α-cristobalite SiO2(101) with a single-silanol density of 4.9 nm⁻², band of the bend of OH bonded to Hf and Ta (mixed with the Ta-O stretch of OH bonded to Ta; bend of OH bonded to Ta; the higher in wavenumber of 2 such; 2 modes per cell) at the reacting site after the step Ta-O-H* + HfCl4 → Ta-O-HfCl3* + HCl (earlier: TaCl5 binds at O-H and loses Cl as HCl, then H2O replaces the grafted group's Cl with OH, releasing HCl (four times)), A_cell = 1.6 nm²
functional: r²SCAN+rVV10
remark: not checked against measurements; the product may have lower forms
infrared intensity per cell for polarization perpendicular to the surface: 26 km/mol